First-principles data

[r2SCAN+U shifted to the HSE06 gap] Na2FeU2(C2O4)6·4H2O in P-1: theoretical onset–gap separation (E_onset − E_gap) = 0.80 eV, absorption threshold for vertical transitions at α = 10 μm⁻¹ = 5.45 eV, 589 nm absorption coefficient due to k-conserving transitions = 0.00 per μm, η_max of an ideal 0.5 μm thick solar cell (direct transitions only) = 3.9 %
[r2SCAN+rVV10 shifted to the HSE06 gap] Cl4I3Nb3Se in P3m1: theoretical onset–gap separation (E_onset − E_gap) = 0.04 eV, absorption threshold for vertical transitions at α = 10 μm⁻¹ = 1.73 eV, 589 nm absorption coefficient due to k-conserving transitions = 7.4 per μm, η_max of an ideal 0.5 μm thick solar cell (direct transitions only) = 29.0 %
[r2SCAN+rVV10 shifted to the HSE06 gap] Cs3Dy3PaS8 in R-3m (remark: 4f levels left out): theoretical onset–gap separation (E_onset − E_gap) = 0.36 eV, absorption threshold for vertical transitions at α = 10 μm⁻¹ = 4.58 eV, 589 nm absorption coefficient due to k-conserving transitions = 1.2 per μm, η_max of an ideal 0.5 μm thick solar cell (direct transitions only) = 14.2 %
[r2SCAN shifted to the HSE06 gap] Tl3Y2CrS6 in C2/m: theoretical onset–gap separation (E_onset − E_gap) = 0.51 eV, absorption threshold for vertical transitions at α = 10 μm⁻¹ = 2.85 eV, 589 nm absorption coefficient due to k-conserving transitions = 2.0 per μm, η_max of an ideal 0.5 μm thick solar cell (direct transitions only) = 19.0 %